We ran SevenNet-l3i5+D3(BJ) (machine-learned potential) on triclinic C16H15 in P-1 (pressurized to 1 GPa) and found that its volume is 8.0 Å³/atom.
When monoclinic GaLiNaS4Sb in P2/m (in the unit cell of NaLiScSbS4) is calculated with HSE, the computed band gap is 1.05 eV.